crystal  symmetry  functional  result
Sc2HfPd  P4/mmm  vdW-DF-cx  heat of formation -0.43 eV/atom
Ba3As2Sb  P-62m  rMS-RPBEl  mh* (harmonic average over directions) 0.718 mₑ